Calculated properties

| formula | space group | case | theory | remark | result |
|---|---|---|---|---|---|
| Hf5CoSn3 | P63/mcm, #193 | - | SCAN | - | average DOS within approximately ±0.4 eV of the Fermi level 0.763 states/eV per atom |
| Si5Ge3 | P-43m | -1.2% biaxial strain in the (111) plane | Tersoff (force field) | - | mean atomic volume 21 A^3/atom |
| Ca6PSbCl6 | P4/mmm, #123 | - | GGA-PBEsol | - | mean atomic volume 28 A^3/atom |
| Al2Cu | P-3m1, #164 | (0001) in-plane biaxial strain of -1% | LDA | - | frequency of the lowest Γ-point optical mode (negative values denote imaginary frequencies) 160.7 cm^-1 |
| In2AlAs3 | I-4m2, #119 | (110) in-plane biaxial strain of -1.2% | r²SCAN | - | mean atomic volume 26 A^3/atom |
| AlInO3 | R-3c, #167 | - | SCAN | - | directional harmonic mean hole mass ⟨1/mh*⟩⁻¹ 5.017 m_e |
| GaBP2 | P-4m2, #115 | (001) in-plane biaxial strain of -3% | r²SCAN | - | mean atomic volume 15 A^3/atom |
| K2TaBiO6 | Fm-3m, #225 | in the K2TaNbO6 lattice | r²SCAN | - | ε(0) 21 |
| CuZn2O3 | R3, #146 | pressurized to 5 GPa | GGA-PBEsol | - | mean atomic volume 11 A^3/atom |
| Ba2SrTi3O9 | Cmmm, #65 | pressurized to 20 GPa | PET-MAD-S 1.6 (machine-learned potential) | - | mean atomic volume 11 A^3/atom |
| LaSn3 | Pm-3m, #221 | in the LaPb3 lattice | PBE+D3 | doubtful | average vF 6.031 10⁵ m/s |
| Ba2Ti2Co2As4O | I4/mmm | +1.2% biaxial strain in the (001) plane | CHGNet 0.3.0 (machine-learned potential) | - | mean atomic volume 20 A^3/atom |
| CsLaMoO5 | P4/nmm, #129 | - | GGA-PBEsol | - | ε(0) 11 |
| SnTi2O6 | C2, #5 | - | GGA-PBEsol | - | theoretical density 3.053 g/cm^3; average nearest-neighbour interatomic distance 1.819 Å; unit-cell parameter a 9.859 Å; cell parameter along the b axis 5.560 Å; cell length c 6.161 Å; cell angle beta (conventional cell) 90.68 degrees |
| TiWAl2 | Cmmm | - | MACE-MPA-0 (machine-learned potential) | - | mean atomic volume 16 A^3/atom |
| W2MoO9 | Cmmm | +1.12% shear strain between [010] and [100] | GGA-PBEsol | - | ΔE vs. the undeformed cell 0.847 meV per atom; shear stress 1.600 GPa |